DFT results

r2SCAN on r2SCAN+rVV10 geometries run on Ru(0001) surface with a 1/4 ML p(2×2) oxygen adlayer in hcp hollow sites, surface Ru atom (bonded to O and 9 Ru, and to Cl of the adsorbate; 1.1 Å below the adsorbate-free surface's top heavy atom; one of 5 alike) beside reacted Cl2 (split into 2 × Cl (on Ru)), adsorbed at an areal density of 0.99/nm² (remark: other products may be lower) finished: Bader charge of Ru (ground state) = 0.33 e, Bader charge of Ru (with the core hole, counting its charge) = 0.01 e, range of the initial-state Ru 3d5/2 shifts over the like atoms (highest less lowest) = 0.09 eV